Calculated properties

An In atom (bonded to 4 O; to 5 O without the defect; 2.33 Å from the defect) at an O vacancy (charge +2; the missing O was bonded to 2 In and 1 Ga; nearest metals In at 2.3 Å, In at 2.5 Å, Ga at 3.0 Å, In at 3.2 Å and Ga at 3.4 Å) in amorphous InGaZnO4 was studied in r2SCAN (remark: such values missed their lab check, which had only other elements; a learned potential made the glass), where its C_Q (e²qQ/h) of ¹¹⁵In equals 140 MHz and its electric-field-gradient (EFG) asymmetry η equals 0.48.